Crystal	Space group	Case	Functional	Remark	Result
GeSi3O8	C2/m	neutral Si vacancy (site 2 of 2), 36-atom cell, from the pure elements	GGA-PBEsol	-	formation enthalpy 14.51 eV
lonsdaleite germanium(10-10) surface	-	6.9 Å film, hydrogen-capped	GGA-PBEsol	-	distance between the slab's top and bottom atomic planes, not counting H 4.525 Å; shortest distance between non-H atoms 2.443 Å
ordered Ba<sub>0.5</sub>Sr<sub>0.5</sub>O	#123	Cs<sub>Ba</sub>, 1 in 8	vdW-DF-cx	doubtful: it includes the strain energy of another functional's geometry	substitutional energy 4.03 eV
BeGeAs<sub>2</sub>	#160	-	GGA-PBE	-	density of states N(E) averaged over approximately E<sub>F</sub> ± 0.2 eV 0.057 states/eV per atom
B27 titanium monosilicide(010) surface	-	7.2 Å film	LDA	-	vacuum work function 4.20 eV
CoNiGeSi	#25	-	WC	-	density of states N(E) averaged over approximately E<sub>F</sub> ± 0.2 eV 0.541 states/eV per atom; average Fermi velocity 3.051 10⁵ m/s
calcium carbide-II(010) surface	#15	4.1 Å film	r²SCAN	-	E<sub>vac</sub> − E<sub>CBM</sub> 2.34 eV
copper indium telluride	#115	sheet, 3 layers	PET-OMat-S+D3(BJ) (machine-learned potential)	-	cleaving energy 0.51 J m⁻²